DFT results

formula & symmetry & system & lab value & functional & remark & ω_max(Γ) [cm⁻¹] \\
\hline
Hf2RhAu3 & No. 99 & -0.5% [110] uniaxial strain & - & GGA-PBEsol & without LO-TO splitting & 170 \\
La4N2S3 & No. 15 & -3% [010] uniaxial strain & - & GGA-PBEsol & without LO-TO splitting & 539 \\
HfVTi2N4 & No. 47 & - & - & PET-MAD-S 1.6 (machine-learned potential) & without LO-TO splitting & 587 \\
MgV2Te4 & No. 12 & - & - & r²SCAN & without LO-TO splitting & 259 \\
1T-ZrTe2 & - & - & - & LDA & without LO-TO splitting & 223 \\
ScInW2O8 & P-3m1 & - & - & GGA-PBEsol & without LO-TO splitting & 996 \\
CrB-type YGe & - & - & - & PET-OMat-S (machine-learned potential) & without LO-TO splitting & 203 \\
Ni2CuSn & No. 139 & under biaxial strain of -1% in the (001) plane & - & GGA-PBEsol & without LO-TO splitting & 249 \\
CuTaO3 & No. 12 & - & - & r²SCAN & without LO-TO splitting & 924 \\
LaTiAs & P4/nmm & - & - & PET-MAD-S 1.6 (machine-learned potential) & without LO-TO splitting & 265 \\
NaInZrF6 & No. 149 & - & - & r²SCAN & without LO-TO splitting & 564 \\
Sb4Se3 & No. 166 & -2% [1-100] uniaxial strain & - & MACE-MPA-0+D3(BJ) (machine-learned potential) & without LO-TO splitting & 178 \\
YAu2Si2 & I4/mmm & on the lattice of YFe2Si2 & - & GGA-PBEsol & without LO-TO splitting & 722 \\
Ti6PdPt & No. 200 & - & - & r²SCAN & without LO-TO splitting & 299 \\
Na2Mg2SbBi & P4mm & - & - & GGA-PBEsol & without LO-TO splitting & 270 \\
Mg2TiGa & No. 123 & - & - & MACE-MPA-0 (machine-learned potential) & without LO-TO splitting & 300 \\
CsRb2P & No. 225 & - & - & GGA-PBEsol & without LO-TO splitting & 107 \\
Cd2Zn3Te5 & No. 119 & [100]–[001] shear strain: +2.4% & - & MACE-MPA-0 (machine-learned potential) & without LO-TO splitting & 178 \\
InAl3B2As6 & No. 156 & - & - & PET-OMat-S (machine-learned potential) & without LO-TO splitting & 608 \\
Sr2PtSe & No. 123 & - & - & PET-MAD-S 1.6+D3(BJ) (machine-learned potential) & without LO-TO splitting & 161 \\
Y2Cu3In & No. 8 & - & - & MACE-MPA-0 (machine-learned potential) & without LO-TO splitting & 184 \\
Zr2VC2N & I4/mmm & - & - & MACE-MPA-0 (machine-learned potential) & without LO-TO splitting & 671 \\
Pb2FeO2F2 & No. 139 & - & - & PET-OMat-S (machine-learned potential) & without LO-TO splitting & 449 \\
inverse spinel Fe3O4 & - & pressurized to 5 GPa & Fe3O4 (inverse spinel, Fd-3m) at ambient pressure: highest zone-centre phonon 664.9 cm⁻¹ (A1g Raman mode, Raman spectroscopy) & r²SCAN & without LO-TO splitting & 646 \\